Computed values

Compound, Symmetry, Case, Functional, Computed energy gap [eV]
GaAlAsSb, R3m, "+3% biaxial strain in the (0001) plane, other dimensions held", HSE06@PBE, 0.72